Simulation summary

| Crystal | System | Functional | Remark | Adsorption energy for molecular (undissociated) adsorption, negative if favorable [eV] |
|---|---|---|---|---|
| a-Si3N4 with 4.3 NH2/nm² and 4.3 NH/nm² | (cyclopentadienyl)tris(dimethylamido)hafnium adsorbed on a full inhibitor layer of benzotriazole (bound by benzotriazole + NH2* → C6H4N3* + NH3; 3.4 per nm²), 1.16 nm² periodic slab model | HSE06-D3(BJ)//r²SCAN+rVV10 | not checked against measurements; one patch of a glass that a learned potential made; the slab has a lower form | -0.82 |
| amorphous SiO2 with 4.1 OH per nm² | bis(tert-butylimido)bis(dimethylamido)molybdenum adsorbed on a full inhibitor layer of (dimethylamino)trimethylsilane (bound by SiMe3(NMe2) + H* → SiC3H9* + C2H7N; 2.8 per nm²), 1.45 nm² cell | ωB97M-V//r²SCAN+rVV10 | not checked against measurements; one patch of a glass that a learned potential made; the slab has a lower form | -0.83 |
| bare (110) face of tungsten | bis(cyclopentadienyl)cobalt adsorbed, 1.13 nm² periodic slab model | rev-vdW-DF2//r²SCAN+rVV10 | this method missed its lab check on desorption; the adsorbed molecule has a nearly broken bond | -3.89 |
| bare (0001) face of ruthenium | tetrakis(dimethylamido)hafnium adsorbed on a full inhibitor layer of benzaldehyde (bound by benzaldehyde → C7H5O* + ½ H2; 2.5 per nm²), 1.57 nm² periodic slab model | optB88-vdW//r²SCAN+rVV10 | not checked against measurements | -1.10 |
| a-Al2O3 with an OH site density of 7.2 sites/nm² | tetrakis(dimethylamido)molybdenum adsorbed on a full inhibitor layer of aniline (bound by aniline + OH* → C6H6N* + H2O; 4.5 per nm²), less one molecule per cell,, 1.11 nm² periodic slab model | HSE06-D3(BJ)//r²SCAN+rVV10 | not checked against measurements; one patch of a glass that a learned potential made; the slab has a lower form | -0.78 |
| bare (110) face of molybdenum | pyrrole adsorbed, 1.12 nm² periodic slab model | rev-vdW-DF2//r²SCAN+rVV10 | this method missed its lab check on desorption | -2.25 |